crystal  symmetry  case  method  remark  result
stannite CdCu2SiTe4  -  Cr atom occupying a Cu lattice site, 1 of 8 replaced  PBEsol  -  total spin magnetic moment of the cell 4.932 Bohr magnetons; largest on-site spin moment 3.853 Bohr magnetons
4H-Ge  -  substitutional Mo (site 2 of 2), 1 of 32 replaced  r2SCAN+D3(BJ)-ATM  -  total spin magnetic moment of the cell 2 Bohr magnetons; largest on-site spin moment 1.537 Bohr magnetons
orthorhombic CsB3H8  #63  neutral B-site vacancy (5-fold site), supercell size: 72 atoms  PBEsol  -  total spin magnetic moment of the cell 1 Bohr magnetons; largest on-site spin moment 0.086 Bohr magnetons
trigonal Sn3Zr2S5Se5  #156  Cl atom occupying a S lattice site (site 3 of 5), 1 of 15 replaced  rVV10  doubtful: the moment doesn't fit the electron count, so bands are partly filled on this k-mesh  total spin magnetic moment of the cell 0.574 Bohr magnetons; largest on-site spin moment 0.103 Bohr magnetons
rhombohedral SnPb3S3Se  #160  neutral antisite Pb on the Se sublattice, supercell size: 32 atoms  r2SCAN+rVV10  doubtful: the moment doesn't fit the electron count, so bands are partly filled on this k-mesh  total spin magnetic moment of the cell 1.775 Bohr magnetons; largest on-site spin moment 0.434 Bohr magnetons
chalcopyrite ZnSiP2  -  Sc atom occupying a Zn lattice site, 1 of 8 replaced  r2SCAN  doubtful: the moment doesn't fit the electron count, so bands are partly filled on this k-mesh  total spin magnetic moment of the cell 0.702 Bohr magnetons; largest on-site spin moment 0.231 Bohr magnetons
rhombohedral Al5Ga2P4As3  #160  Si atom occupying a P lattice site (site 3 of 4), 1 of 16 replaced  r2SCAN+rVV10  doubtful: the moment doesn't fit the electron count, so bands are partly filled on this k-mesh  total spin magnetic moment of the cell 0.556 Bohr magnetons; largest on-site spin moment 0.122 Bohr magnetons
orthorhombic SnCa2O4  #55  Y atom occupying a Sn lattice site, 1 of 4 replaced  LDA  -  total spin magnetic moment of the cell 0.991 Bohr magnetons; largest on-site spin moment 0.216 Bohr magnetons
rhombohedral ZrLa2SrO6  #146  Ta atom occupying a Zr lattice site, 1 of 4 replaced  PBEsol  -  total spin magnetic moment of the cell 1 Bohr magnetons; largest on-site spin moment 0.261 Bohr magnetons
monoclinic WLa2O6  #14  N atom occupying an O lattice site (site 2 of 3), 1 of 24 replaced  PBEsol  -  total spin magnetic moment of the cell 1 Bohr magnetons; largest on-site spin moment 0.631 Bohr magnetons
wolframite-type TaScO4  #13  Br atom occupying an O lattice site (next to 2 Sc and 1 Ta), 1 of 16 replaced  optB88-vdW  -  total spin magnetic moment of the cell 1 Bohr magnetons
orthorhombic TiCaO3  #74  neutral O-site vacancy (3-fold site), supercell size: 40 atoms  PBEsol  doubtful: the moment doesn't fit the electron count, so bands are partly filled on this k-mesh  total spin magnetic moment of the cell 1.508 Bohr magnetons; largest on-site spin moment 0.105 Bohr magnetons